Simulation summary

Formula  Case  Functional  Remark  Energy relative to 0.5 rutile TiO2 + 0.5 rutile SnO2 [meV per formula unit]
a (110) superlattice of rutile TiO2 and SnO2  2 and 2 cation planes in turn, stress-free  DFT (LDA)  not checked against measurements  107.7